Task: estimate the DFT (r2SCAN) result for CsMg₂NaSb₂ in P4mm.
Answer: lattice constant a 4.746 Å and lattice constant c 9.243 Å

Task: estimate the DFT (r2SCAN) result for the Rh_Cu defect in 2H-copper aluminum dioxide (x_Rh = 12.5%).
Answer: lattice constant a 2.835 Å, lattice constant c 11.40 Å, mean distance from the doped site to its 2 nearest neighbours 2.003 Å and change in volume per atom 0.255 %

Task: estimate the DFT (PBEsol) result for the Ti_Sc defect in B1 scandium monoselenide (site fraction 1/16).
Answer: lattice constant a 5.383 Å, mean distance from the doped site to its 6 nearest neighbours 2.667 Å and change in volume per atom -0.697 %

Q: What does DFT (r2SCAN) give for Mg₂SiTe₄ in I4̄2m?
A: The lattice constant a is 6.636 Å and the lattice constant c is 11.04 Å.

Q: What does hybrid DFT (HSE06) give for the Ge_C defect in Au₃C₆KN₆Ni in P312 (site fraction 1/12)?
A: The lattice constant a is 7.151 Å, the lattice constant c is 7.655 Å, the mean distance from the doped site to its nearest neighbour is 1.636 Å and the change in volume per atom is 1.696 %.

Q: What does r2SCAN+D3(BJ) give for HInTe in P1?
A: The lattice constant a is 4.329 Å, the lattice constant b is 4.331 Å and the lattice constant c is 11.02 Å.

Task: estimate the DFT (r2SCAN) result for the Ag_Rh defect (next to 8 Cu and 4 Rh) in Cu₄Rh₃ in I4/mmm (x_Ag = 16.7%).
Answer: lattice constant a 2.715 Å, lattice constant c 24.20 Å, mean distance from the doped site to its 12 nearest neighbours 2.658 Å and change in volume per atom 1.582 %

Task: estimate the DFT (r2SCAN) result for the As_Se defect in Pb₅S₄Se in I4/m (site fraction 1/4).
Answer: lattice constant a 9.478 Å, lattice constant c 6.010 Å, mean distance from the doped site to its 6 nearest neighbours 2.958 Å and change in volume per atom -0.991 %